Simulation summary

With HSE06, we obtain for Ru_i in m-HfO2 (net spin 1 μB at charge +1 and 0 μB at charge 0) (remark: such energies were too low in their lab check) a vertical transition energy for radiative electron capture, initial charge state +1 of 0.91 eV and an optical ionization energy (vertical) for electron detrapping from charge 0 of 2.74 eV.